DFT-PBE predicts that elpasolite Cs2LiLaCl6 (Fm-3m) has a Hill-averaged Poisson ratio of 0.312, a longitudinal acoustic velocity (polycrystalline average) of 2.961 km/s, a transverse acoustic velocity v_T in polycrystalline form of 1.547 km/s and an elastic-constant Debye temperature T_D of 162.6 K.
RPBE predicts that an atomically thin sheet of VSnSe3S (+0.8% biaxial strain in its plane) has a WF of 5.29 eV.
DFT-PBE gives YAuO2 (P63/mmc) (+1.5% biaxial strain in the (0001) plane) (remark: without LO-TO splitting) a highest-frequency Γ mode without LO–TO splitting of 652 1/cm.
PET-OMat-S (machine-learned potential) predicts that PdNiSn2 (Pmc21) (remark: without LO-TO splitting) has a highest-frequency Γ mode without LO–TO splitting of 199 1/cm.